{"compound": "B4C", "space_group": "Cm", "system": "interstitial Ti", "method": "DD-RSH-CAM", "r_min(Ti–B), charge state q = -2 [Å]": 2.02}